| Crystal | Symmetry | Case | Theory | Ionization energy [eV] |
|---|---|---|---|---|
| Ca2MnTa2O8 | C2/c | (001) surface, ending in half a plane of O over half a plane of O, half a plane of O and O, from the bulk band edges | r²SCAN+U | 5.86 |
| ordered W0.5Mo0.5S2(010) surface | Cmm2, orthorhombic | 2 S termination above WMo, from the bulk band edges | HSE06 | 5.64 |